First-principles data

Compound  System  Theory  Remark  Lowest segregation energy, referenced to a substitutional site in bulk Cu (negative values favour segregation) [eV]
Al at the fcc Cu Σ9 (221)[1-10] symmetric tilt GB  one solute atom per 0.77 nm²  r2SCAN meta-GGA  this method missed its lab check  -0.02